Calculated properties

Ga1 Ge1 Hf4 [I422, tetragonal]
functional: PBEsol + spin-orbit coupling
temperature coefficient of resistivity at 300 K: 0.35 % per K
specific electrical resistance at 77 K: 5.9 micro-ohm cm
ρ_wire (8 nm, 300 K, best of three axes): 31 micro-ohm cm
current-weighted carrier mean free path ℓ (300 K): 5.0 nm
Drude relaxation time at 300 K: 12 fs
electronic contribution to the thermal conductivity at 300 K (Wiedemann–Franz law): 22 W/m-K

Ge1 Pt1 Sc1 [Pnma, orthorhombic]
functional: r²SCAN
temperature coefficient of resistivity at 300 K: 0.36 % per K
specific electrical resistance at 77 K: 5.7 micro-ohm cm
ρ_wire (8 nm, 300 K, best of three axes): 34 micro-ohm cm
current-weighted carrier mean free path ℓ (300 K): 6.4 nm
Drude relaxation time at 300 K: 9.4 fs
electronic contribution to the thermal conductivity at 300 K (Wiedemann–Franz law): 23 W/m-K

Al4 Ge2 Ir1 Y2 [I4/mmm, tetragonal]
functional: PBEsol + spin-orbit coupling
temperature coefficient of resistivity at 300 K: 0.37 % per K
specific electrical resistance at 77 K: 3.6 micro-ohm cm
ρ_wire (8 nm, 300 K, best of three axes): 37 micro-ohm cm
current-weighted carrier mean free path ℓ (300 K): 14 nm
Drude relaxation time at 300 K: 23 fs
electronic contribution to the thermal conductivity at 300 K (Wiedemann–Franz law): 29 W/m-K

Ba3Ge2N2 [P21/m]
functional: r²SCAN
temperature coefficient of resistivity at 300 K: 0.39 % per K
specific electrical resistance at 77 K: 10 micro-ohm cm
ρ_wire (8 nm, 300 K, best of three axes): 30 micro-ohm cm
current-weighted carrier mean free path ℓ (300 K): 9.1 nm
Drude relaxation time at 300 K: 20 fs
electronic contribution to the thermal conductivity at 300 K (Wiedemann–Franz law): 11 W/m-K

Ca1 Ga1 [Cmcm, orthorhombic]
functional: r²SCAN
temperature coefficient of resistivity at 300 K: 0.34 % per K
specific electrical resistance at 77 K: 9.2 micro-ohm cm
ρ_wire (8 nm, 300 K, best of three axes): 32 micro-ohm cm
current-weighted carrier mean free path ℓ (300 K): 5.0 nm
Drude relaxation time at 300 K: 6.4 fs
electronic contribution to the thermal conductivity at 300 K (Wiedemann–Franz law): 17 W/m-K

Pd1 Y1 Zn1 [Pnma, orthorhombic]
functional: r²SCAN
temperature coefficient of resistivity at 300 K: 0.35 % per K
specific electrical resistance at 77 K: 5.2 micro-ohm cm
ρ_wire (8 nm, 300 K, best of three axes): 25 micro-ohm cm
current-weighted carrier mean free path ℓ (300 K): 6.6 nm
Drude relaxation time at 300 K: 11 fs
electronic contribution to the thermal conductivity at 300 K (Wiedemann–Franz law): 27 W/m-K

Ag1 Au2 Mg1 [I4/mmm, tetragonal]
functional: r²SCAN
temperature coefficient of resistivity at 300 K: 0.34 % per K
specific electrical resistance at 77 K: 0.92 micro-ohm cm
ρ_wire (8 nm, 300 K, best of three axes): 15 micro-ohm cm
current-weighted carrier mean free path ℓ (300 K): 21 nm
Drude relaxation time at 300 K: 15 fs
electronic contribution to the thermal conductivity at 300 K (Wiedemann–Franz law): 170 W/m-K

BaPtSn [P213]
functional: r²SCAN
temperature coefficient of resistivity at 300 K: 0.34 % per K
specific electrical resistance at 77 K: 8.6 micro-ohm cm
ρ_wire (8 nm, 300 K, best of three axes): 94 micro-ohm cm
current-weighted carrier mean free path ℓ (300 K): 14 nm
Drude relaxation time at 300 K: 25 fs
electronic contribution to the thermal conductivity at 300 K (Wiedemann–Franz law): 18 W/m-K